## a free-standing (010) film of 6 cation layers cut from polar orthorhombic (Pca21) Hf0.5Zr0.5O2, polar axis c, Hf and Zr in alternate planes, with 2 × (O added as a peroxide) on each face per 27 Å² cell
PBEsol on r2SCAN+rVV10 geometries results
remark: not checked against measurements; the bare film is only metastable
energy change from the bare film (per O added as a peroxide, taking up O2, negative if favorable): 0.058 eV